## near-interface H interstitial in the m-HfO2(001)/a-SiO2 stack, 1.5 Å into the amorphous SiO2 from interface 1, bonded to 1 O at charge +1, bonded to 1 Hf + 1 Si at charge -1
r2SCAN meta-GGA results
remark: one site in one model; shallow levels aren't counted
stable charge state with the Fermi level at the VBM of monoclinic HfO2: 1 e
lowest-energy charge state with EF at the CBM of monoclinic HfO2: -1 e